First-principles data

amorphous SiO2 surface bearing 4.1 OH groups per nm², reaction O-[C4H12NSi]* + Ru(acac)3 → O-Ru(acac)2* + [C4H12NSi]acac (Ru(acac)3 = tris(acetylacetonato)ruthenium) at a full inhibitor layer of bis(dimethylamino)dimethylsilane (bound by SiMe2(NMe2)2 + H* → SiC4H12N* + C2H7N; 2.1 per nm²), 1.45 nm² supercell / r2SCAN+rVV10 (remark: not checked against measurements; a higher saddle may lie on the way; one patch of a glass that a learned potential made; the slab has a lower form) / apparent activation energy relative to the separated reactants 2.66 eV